rutile titanium dioxide, Co atom occupying a Ti lattice site, charge +2, spin 3/2, about Cs symmetry, nucleus: O with 1 Co at 1.83 Å and 2 Ti at 2.17 to 2.20 Å, with the most spin, mean of 2 alike; PBEsol on HSE06 geometries (remark: a lower, rearranged state exists); ¹⁷O A_iso -6.73 MHz; ¹⁷O anisotropic HFCC A_aniso (A∥ = A_iso + 2A_aniso) -23.5 MHz; ¹⁷O quadrupole coupling constant -2.50 MHz; spin-up minus spin-down electron count in the atom's Voronoi cell 0.450 electrons
a shorted capacitor of tetragonal (P4mm) KNbO3 (001) between SrO-ended SrNbO3(001) electrodes, 17 cation planes thick, ending in NbO2, cubic perovskite SrNbO3 strained to fit the film, started as one domain, polarity named as it started; TASK on r2SCAN+rVV10 geometries (remark: the same calculation in HSE06 missed its lab check; the film split into two opposed domains, so its polarization and field are only means; sensitive to the k-mesh; carriers spilled into the film in r2SCAN+rVV10, so barriers and fields reflect a pinned band edge, not the interface; rough, as the potential in the film isn't linear); electron injection barrier at the electrode from which the polarization points away -0.46 eV; electron Schottky barrier height with polarization pointing toward the interface -0.35 eV; hole Schottky barrier height with polarization pointing away from the interface 2.88 eV; hole barrier height for polarization directed toward the interface 2.77 eV
gas-phase dissociative electron attachment e⁻ + HNsBu2 → CH3CHNHCH(CH3)CH2CH3 + C2H5⁻, parent molecule: di-sec-butylamine; CCSD(T)//ωB97X-D3(BJ) (remark: not checked against measurements); thermochemical threshold at 0 K 3.62 eV
cubic ordered Mg0.25Zn0.75Se in P-43m, K interstitial, ordered alloy; DD-RSH-CAM (remark: a lower state may be missing; the carriers may be the host's own; a further charge may be stable; this method missed its lab check); only stable charge state q 1 e
amorphous In-Ga-Zn oxide (In:Ga:Zn = 3:2:1), Ga atom (with a share of the trapped electrons; neighbours O at 1.87, 1.91 and 1.98 Å; nearest metal In at 2.68 Å; 1.53 Å from the defect) at an O vacancy (charge 0; the missing O was bonded to 2 In, 1 Ga and 1 Zn; nearest metals Ga at 1.5 Å, In at 2.1 Å, In at 2.6 Å, Zn at 2.9 Å and Zn at 3.0 Å); LAK ΔSCF on r2SCAN geometries (remark: not checked against measurements; a learned potential made the glass); Ga 2p chemical shift in binding energy, referenced to the average of all Ga sites in the defect-free film -0.56 eV
4H-SiC in P63mc, Rh on Si's site, 4H polytype, charge -2, spin 3/2, on the hexagonal site of Si, about C3v symmetry, nucleus: Si with 4 C at 1.83 to 1.90 Å, 3.08 Å from the atom with the most spin, mean of 3 alike; HSE06; spin-up minus spin-down electron count in the atom's Voronoi cell 0.035 electrons; s-projected spin magnetization within the atom's PAW sphere 0.001 electrons; p contribution to the site's PAW-sphere spin magnetisation 0.001 electrons; d-orbital spin population in the atom's PAW sphere 0.010 electrons
Ga dangling bond back-bonded to three As atoms near the Al2O3/In0.5Ga0.5As(110) interface, 1.2 Å into the In0.5Ga0.5As from interface 1, the upper (110) face of In0.5Ga0.5As against Al2O3, total charge 0, reaction: Ga-H + H2O → Ga-OH + H2; r²SCAN (remark: one path at one site in one model; the products have a lower arrangement; not checked against measurements); relative energy of the final state (zero = neutral passivated site alone + H2O gas) -0.60 eV
zinc-blende InP in F-43m, O on P's site next to P on In's site, charge +1, C3v symmetry, local vibrational mode: the 7th highest of 7 found about its light atoms, 2-fold degenerate, in a phonon gap; r²SCAN (remark: its lab check passed, but had no case like this; further local modes may be missing); harmonic vibrational frequency 186 cm-1
OH-terminated α-cristobalite SiO2(101) with 4.9 single Si-OH groups per nm², band of the antisymmetric Si-O stretch of O bonded to two Si (one mode per cell) at the reacting site after the step O-SiMe3* + SiH2(NEt2)2 → O-SiH2(NEt2)* + SiMe3(NEt2) (earlier: SiMe3(NMe2) binds at O-H and loses NMe2 as HNMe2), cell area 1.6 nm²; rev-vdW-DF2 (remark: the product may have lower forms); avg. bond length (stretching bonds) 1.633 Å
single Pb atom on suspended single-layer 1T-SnS2 with one V_S in the top face, in its adsorbed configuration, reached from the upper face; r2SCAN+rVV10 (remark: this method missed its lab check); z (mid-plane of the sheet = 0) 2.63 Å
amorphous In-Ga-Zn oxide (In:Ga:Zn = 1:1:4), O atom (bonded to 1 In, 1 Ga and 2 Zn; 3.07 Å from the defect) at an O vacancy (charge +2; the missing O was bonded to 1 Ga and 2 Zn; nearest metals Zn at 2.1 Å, Zn at 2.3 Å, Ga at 2.9 Å, Zn at 3.1 Å and Zn at 3.2 Å); LAK on r2SCAN geometries (remark: such values missed their lab check; a learned potential made the glass); C_Q(¹⁷O) 4.10 MHz
bare CoSi2(111), ending in a Si-Co-Si trilayer, ordered monolayer of the phosphonic acid C8H19O3P (R-PO(OH)2 → RPO3H* + ½ H2, R = octyl), 4.1 molecules/nm², 2 per cell; BEEF-vdW on rev-vdW-DF2 geometries (remark: not checked against measurements); φ (uncoated substrate) 5.37 eV
m-hafnium oxide, Sc–vacancy complex (Sc_Hf–V_O), charge 0, spin 1/2, on the O site with 3 Hf at a mean 2.08 Å, about C1 symmetry, nucleus: Sc with 6 O at 2.05 to 2.23 Å, part of the defect, 4.1 Å from the atom with the most spin; PBEsol on HSE06 geometries; spin-up minus spin-down electron count in the atom's Voronoi cell 0.162 electrons
sapphire (alumina), La–La complex (La_Al–La_Al), q = +1, S = 1/2, approximately C1 symmetry; PBEsol on HSE06 geometries; net unpaired spin on all aluminum atoms combined -0.01 electrons; net unpaired spin on all lanthanum atoms combined 0.04 electrons; net unpaired spin on all oxygen atoms combined 0.96 electrons
bare Ta(110) slab, Cl atom (in Cl4Ta; bonded to Ta, and to 2 Ta of the surface; one of 2 alike) of the adsorbed product of the step TaCl5 → TaCl4* + Cl*, at a coverage of 0.81/nm²; RPBE ΔSCF on r2SCAN+rVV10 geometries (remark: not checked against measurements; the product may have lower forms); ΔE_B(Cl 2p3/2) + Φ(adsorbate-free surface), relative to the average over 5 Cl bonded to Ta in gaseous TaCl5 -1.49 eV
bare bixbyite-type Sc2O3(111), ligand transfer O* + Hacac → O-H* + acac*, which hands acac to a top Sc atom (originally bonded to 5 O), 1.67 nm² surface cell; rev-vdW-DF2//r2SCAN+rVV10 (remark: not checked against measurements; a lower path may exist); intrinsic activation energy (relative to the adsorbed reactant) 0.16 eV; E_TS − E_separated reactants -1.14 eV; backward reaction barrier 0.71 eV; max_(i<j) (E_j − E_i) along the reaction path 0.16 eV